Computed values

1. P1 Sc1 Ti1 in P4/nmm: rev-vdW-DF2 density of states within about 0.2 eV of the Fermi level 0.937 states/eV per atom
2. Ta3MoSi2 in Fmm2, (110) surface, 4.3 Å film: DFT-PBEsol density of states within about 0.2 eV of the Fermi level 0.717 states/eV per atom